Simulation summary

Compound  System  Theory  Remark  Minimum He ion energy to give the threshold recoil [eV]  Minimum Ne ion energy to give the threshold recoil [eV]  Minimum Ar ion energy to give the threshold recoil [eV]  Minimum Kr ion energy to give the threshold recoil [eV]  Minimum Xe ion energy to give the threshold recoil [eV]  Minimum electron energy to give the threshold recoil [keV]
clean In$_{0.5}$Ga$_{0.5}$As(110) surface  recoil ejection of As from the surface, θ = 0° kick along the outward normal to As, anchored by 2 As-Ga and 1 As-In bonds, 0.18 Å below the highest atom, 1.46 nm² cell, 0 K  r²SCAN molecular dynamics  not checked against measurements; a weaker kick sends it skimming sideways, and might free it in the end; from the kinematics of one elastic head-on hit from behind, so not a sputtering threshold  38.4  11.1  8.15  7.42  7.99  210
clean Ge(100)-p(2×2) with buckled dimers  recoil ejection of Ge from the surface, recoil direction 50° off the outward surface normal, random unblocked azimuth, given to an outermost Ge atom with 3 Ge-Ge bonds to the surface, 1.28 nm² supercell, 0 K  r²SCAN molecular dynamics  this method missed its lab check on differences between elements' cohesive energies; a weaker kick sends it skimming sideways, and might free it in the end; from the kinematics of one elastic head-on hit from behind, so not a sputtering threshold  53.8  15.7  11.6  10.7  11.6  277
surface obtained by adding 8.9 O atoms per nm² to bare Al(110)  recoil ejection of Al from the surface, Al pushed directly away from the surface along its normal, 2 Al-Al and 4 Al-O bonds holding it, 0.49 Å beneath the uppermost atom, 0.90 nm² cell at 0 K  r²SCAN molecular dynamics  this method missed its lab check on differences between elements' cohesive energies; from the kinematics of one elastic head-on hit from behind, so not a sputtering threshold  33.0  15.2  15.4  20.1  26.2  158
clean Cu$_2$O(111) surface  recoil ejection of O from the surface, momentum imparted along the outward normal to O lying 1.14 Å below the uppermost atom and held to the surface by 4 O-Cu bonds, 1.24 nm² surface cell at 0 K  r²SCAN molecular dynamics  not checked against measurements; from the kinematics of one elastic head-on hit from behind, so not a sputtering threshold  11.3  7.36  8.89  13.5  18.7  50.5
Si$_{0.5}$Ge$_{0.5}$(100)-(2×1):H surface (initially one H per dimer atom) with HF added at a coverage of 2.4 nm⁻²  recoil ejection of F from the surface, F knocked outward at 0° to the surface normal, no atom higher, 1 F-Si bond to the substrate, 1.22 nm² supercell at 0 K  r²SCAN molecular dynamics  not checked against measurements; may be off, as the trajectory didn't conserve energy well; from the kinematics of one elastic head-on hit from behind, so not a sputtering threshold  9.26  5.33  6.10  8.84  12.1  44.2
rearranged form of fluorinated β-Ga2O3(010), with terminal F and bridging F  recoil ejection of O from the surface, kick 25° from the outward normal at a random open azimuth to the O atom with 3 O-Ga bonds to the surface, 1.75 Å below the highest atom, 1.37 nm² cell at 0 K  r²SCAN molecular dynamics  not checked against measurements; from the kinematics of one elastic head-on hit from behind, so not a sputtering threshold  15.3  9.91  12.0  18.2  25.2  66.9
reconstructed amorphous Si$_3$N$_4$ with NH$_2$ and NH, plus 3.4 HF per nm²  recoil ejection of Si from the surface, kick along the outward normal to the Si atom and not to its ligands, which has 3 Si-N and 1 Si-F bonds to the surface or its ligands and lies 2.02 Å below the highest atom, 1.16 nm² cell at 0 K  r²SCAN molecular dynamics  not checked against measurements; it probably has to squeeze past another atom; a learned potential made the glass; from the kinematics of one elastic head-on hit from behind, so not a sputtering threshold  42.4  19.0  19.1  24.6  31.9  198